Compound  Space group  System  experiment  Functional  Remark  Result
K3SbS3  R3c, No. 161  -  -  HSE06@PBE  -  theoretical band gap 3.4 eV
AlB2P2N  P3m1, No. 156  -  -  DFT-PBE  doubtful: the cell is unstable against strain in DFT  C11 236.6 GPa; C12 83.19 GPa; C13 45.32 GPa; C33 98.44 GPa; C44 -292.3 GPa
In3GaN4  Pm  -  -  DFT-PBEsol  -  V/N 14 Å³/atom
2H-InAs  -  -  -  r2SCAN+rVV10  -  lowest ω_opt(Γ) (< 0 if imaginary) 39.59 1/cm
K5CuSb2  R-3m  -  -  vdW-DF-cx  doubtful  mh* (harmonic average over directions) 1.096 mₑ
NaMnO2  P-1, No. 2  +1% uniaxial strain along [001]  -  DFT-r2SCAN  doubtful: it includes the strain energy of another functional's geometry  E(ε) − E(0) 1.843 meV per atom
wurtzite GaN  -  -  band gap = 3.4 eV (2H)  B3LYP  -  theoretical band gap 3.4 eV
HfC  P-6m2, No. 187  -  HfC (cubic face-centered, Fm-3m): formation enthalpy = -55 kcal/mol  PET-OMat-S (machine-learned potential)  -  E_f -0.2 eV/atom
RuWC2  P3m1  -  -  DFT-PBEsol  -  average Fermi velocity 3.003 10⁵ m/s
TlCu7O4  C2/m  -  -  DFT-PBEsol  -  mh* (harmonic average over directions) 0.363 mₑ; shear modulus (VRH average) 6.59 GPa; VRH Young's modulus 19.29 GPa; Poisson's ratio (Hill) 0.463; aggregate compressional wave velocity VP 3.694 km/s
Sr2CaMoO6  Fm-3m, No. 225  -  -  DFT-r2SCAN  -  lowest ω_opt(Γ) (< 0 if imaginary) -183.5 1/cm
La2Zr2O7  Fd-3m, No. 227  +1% uniaxial strain along [111]  -  DFT-PBEsol  -  average electron effective mass 0.97 mₑ
MnFe2Co2  Fmmm, No. 69  -3% biaxial strain in the (001) plane, other dimensions held  -  DFT-PBE  -  mean density of states in a window of roughly ±0.2 eV centred on EF 1.316 states/eV per atom; near-EF spin polarization -18.12 %; maximum site-projected spin moment 2.181 μ_B; E(ε) − E(0) 32.57 meV per atom; average of the two in-plane principal stresses (tension taken as positive) -16.95 GPa
PtPdSi2  Pmn21, No. 31  -1% biaxial strain in the (001) plane  -  DFT (LDA)  -  mean density of states in a window of roughly ±0.2 eV centred on EF 0.232 states/eV per atom; E(ε) − E(0) 2.539 meV per atom; average of the two in-plane principal stresses (tension taken as positive) -2.820 GPa
RbBiO2  C2/c  -  -  PBE+D3(BJ)  -  V/N 21 Å³/atom
Pb6SnSe7  I4/mmm, No. 139  +2% uniaxial strain along [001]  -  DFT-PBE  -  V/N 30 Å³/atom